Simulation summary

InAlPSb (R3m), neutral In vacancy, 28-atom cell / DFT-r2SCAN / mean radial displacement of the defect's first coordination shell (positive outward) -0.075 Å / largest displacement of a host atom 0.115 Å
TiHfO₄(001) slab (P4̄2₁m), d_slab = 6.2 Å / DFT-PBEsol / electron affinity χ 3.92 eV
Al₂In₃AsSb₄ (R3m) / PET-OMat-S (machine-learned potential) / shear modulus (VRH average) 21.35 GPa / Hill Young's modulus E_H 54.84 GPa / C11 73.62 GPa / C12 28.87 GPa / C13 23.10 GPa / C33 84.06 GPa
CdI2-type FeBr₂, nanosheet, 5L / DFT (LDA) / cleaving energy 0.22 J/m²
Si3GeSn2 (Imm2) / PW91 (remark: doubtful: the gap is so narrow that the bands may be inverted) / effective mass of electrons 0.25 m0
Zn₃HgS₄ (P4̄m2), antimony substituting for mercury, at a (001) biaxial strain of +1.2% (ordered structure's axes), site fraction 1/4 / DFT (LDA) (remark: doubtful: the moment doesn't fit the electron count, so bands are partly filled on this k-mesh) / total spin moment m_s of the cell 0.745 μ_B / largest atomic spin magnetic moment 0.326 μ_B
Al₂GeSiO₇ (Cm) / DFT-r2SCAN (remark: doubtful: it includes the strain energy of another functional's geometry) / ΔH_f -2.81 eV/atom
Hg₃Cd₂ZnS₃Te₃ (Cm), neutral interstitial argon, supercell size: 36 atoms, reference: pure elements / DFT-PBEsol / formation enthalpy 1.73 eV